First-principles data

Zr2TiPdTe8 (Pm), sheet, 2 layers by TM => density of states N(E) averaged over approximately EF ± 0.2 eV 0.328 states/eV per atom
MgAgZn₂ (No. 119), (100) face, 4.1 Å thin film by HISS (remark: doubtful) => density of states N(E) averaged over approximately EF ± 0.2 eV 0.269 states/eV per atom
ordered Hf₀.₅Zr₁.₅Pd (No. 99), (110) face, 7.0 Å thin film by DFT-r2SCAN => density of states N(E) averaged over approximately EF ± 0.2 eV 1.107 states/eV per atom
SrPdZnSn2 (P4/nmm) by OFR2 => density of states N(E) averaged over approximately EF ± 0.2 eV 0.405 states/eV per atom
Zr3Ta2C5 (C2/m), (100) surface, 14.0 Å film by r2SCAN+SOC => density of states N(E) averaged over approximately EF ± 0.2 eV 0.377 states/eV per atom
Hf4In2BN (P-3m1), (10-10) surface, 14.4 Å film by DFT-r2SCAN => density of states N(E) averaged over approximately EF ± 0.2 eV 0.502 states/eV per atom
Nb, film, in (111) orientation,, ≈11-Å-thick layer by rev-vdW-DF2 => density of states N(E) averaged over approximately EF ± 0.2 eV 0.886 states/eV per atom
CaIrNiP₂ (No. 119), (100) face, 5.9 Å thin film by optB88-vdW => density of states N(E) averaged over approximately EF ± 0.2 eV 0.584 states/eV per atom
PtAu₄Cu₅ (No. 123) by DFT-PBEsol => density of states N(E) averaged over approximately EF ± 0.2 eV 0.317 states/eV per atom
Ti₂NbAl₅ (No. 139), (100) face, 7.8 Å thin film by DFT-HSE06 => density of states N(E) averaged over approximately EF ± 0.2 eV 0.442 states/eV per atom
La2WMoC3 (Cm), (010) surface, 3.4 Å film by HISS => density of states N(E) averaged over approximately EF ± 0.2 eV 0.425 states/eV per atom
SiTe (R-3m), sheet, 3 layers by rVV10 => density of states N(E) averaged over approximately EF ± 0.2 eV 0.127 states/eV per atom